Simulation summary

Al1 Nd1 Pt1 (No. 62) by r2SCAN => energy released on reaction with solid magnesium 0.13 eV per Mg atom, first-step mass gain due to Mg uptake 3.3 %